Q: What does r2SCAN give for CuHfRuNb₇O₂₁ (space group P1)?
A: The mean atomic volume is 11.1 Å3/atom.

Task: estimate the HSE06+D3 result for AlAsS₄ (space group P2₁/c).
Answer: mean atomic volume 23.0 Å3/atom